Computed values

Mg3BN3 (P4/mmm) by DD-r²SCANH → excess of the least direct gap over the band gap by DD-r2SCANH 0.229 eV
Ca2TiWO6 (P21/c) by r²SCAN+U → volume 12 Å³/atom
Cu7V6O19 (P-1) by r²SCAN+U+rVV10 → theoretical least direct gap 1.04 eV
YSb3Se6 (P2_1/m) by r²SCAN+rVV10 → energy of formation -0.8 eV/atom